DFT results

- alpha-cristobalite SiO2 (101) surface carrying 4.9 × 10¹⁴ single silanols/cm², band of the Hf-O stretch of OH bonded to Hf (mixed with the motion of the slab's own bonds; Hf-O stretch of O bonded to Hf and Si; 2 modes per cell) at the reacting site after the step O-HfI3* + H2O → O-HfI2(OH)* + HI (earlier: HfI4 binds at O-H and loses I as HI), in-plane cell area of 1.6 nm²: rev-vdW-DF2 (remark: not checked against measurements; the product may have lower forms; less sure, as it couples to atoms that were held) absolute IR intensity A per cell (E-field perpendicular to the surface) 7.2 km/mol